First-principles data

Formula; Space group; Functional; Result
Ta4CoP; I422, No. 97; DFT (r2SCAN); "density of states within about 0.2 eV of the Fermi level 0.419 states/eV per atom; Drude plasma energy (mean over directions) 1.651 eV; Drude plasma energy (in the basal plane) 1.506 eV; Drude plasma energy (along c) 1.907 eV; resistivity times mean free path, ρλ (mean over directions) 52.80 10⁻¹⁶ Ω m²; resistivity times mean free path, ρλ (in the basal plane) 58.66 10⁻¹⁶ Ω m²"
Nb2RuCu; P4/mmm, No. 123; DFT (PBEsol); "density of states within about 0.2 eV of the Fermi level 0.791 states/eV per atom; mean Fermi velocity 4.920 10⁵ m/s; shear modulus (Hill average) 71.97 GPa; Young's modulus (Hill average) 194.6 GPa; elastic constant C11 259.1 GPa; elastic constant C12 195.9 GPa"
YPd2B2C; I4/mmm; DFT (LDA); density of states within about 0.2 eV of the Fermi level 0.469 states/eV per atom
Co3GeAl2; P4/mmm, No. 123; DFT (LDA); "density of states within about 0.2 eV of the Fermi level 0.811 states/eV per atom; largest spin moment on one atom 0.000 μB"